1. Au₂AgInSn₄ (P2/m): rev-vdW-DF2 electronic density of states near the Fermi level (within about 0.2 eV) 0.460 states/eV per atom